Simulation summary

In2PbS2Te2 (R3m, no. 160)
functional: DFT (PBEsol)
remark: doubtful: it includes the strain energy of another functional's geometry
heat of formation: -0.32 eV per atom

Na2RbSbSeS3 (Cm, no. 8)
functional: r²SCAN+SOC
heat of formation: -1.00 eV per atom

PbSi4C (Imm2, no. 44)
functional: LDA+SOC
remark: doubtful: it includes the strain energy of another functional's geometry
heat of formation: 0.50 eV per atom

CaLaRuNi (Amm2)
functional: hybrid DFT (HSE06)
remark: doubtful: it includes the strain energy of another functional's geometry
heat of formation: -0.08 eV per atom

Ta2V2WMo (P4mm)
functional: DFT (PBEsol)
heat of formation: -0.07 eV per atom

AlGa3Sb4 (P3m1, no. 156)
functional: DFT-LDA
heat of formation: -0.15 eV per atom

CuPt2Co (Pmmm, no. 47)
functional: DFT (PBEsol)
heat of formation: -0.10 eV per atom

InTlSr2Br5Cl (P1, no. 1)
functional: DFT (PBEsol)
heat of formation: -1.70 eV per atom

Ba2TiSnS6 (R-3)
functional: DFT (r2SCAN)
heat of formation: -1.56 eV per atom

Mg2CdI6 (C2/m)
functional: DFT-LDA
heat of formation: -1.24 eV per atom

ZnCd2MgTe4 (R3m, no. 160)
functional: WC
heat of formation: -0.42 eV per atom

NbTaNa2O6 (Imm2, no. 44)
functional: MS0
remark: doubtful: it includes the strain energy of another functional's geometry
heat of formation: -2.72 eV per atom

Ta2BaO6 (C2/m, no. 12)
functional: hybrid DFT (HSE06)
remark: doubtful: it includes the strain energy of another functional's geometry
heat of formation: -3.07 eV per atom

KRb3H4 (Cmmm, no. 65)
functional: PET-OMat-S (machine-learned potential)
heat of formation: -0.18 eV per atom

Ba3SnS4 (Pmm2)
functional: hybrid DFT (HSE06)
heat of formation: -1.82 eV per atom

SnIrCoMn (Pmmm, no. 47)
functional: optB88-vdW
remark: doubtful: it includes the strain energy of another functional's geometry
heat of formation: -0.02 eV per atom